First-principles data

According to r2SCAN, cubic Ta3TiMn8In4 (Pm-3m, #221) (remark: doubtful) has an energy of formation of -0.07 eV/atom.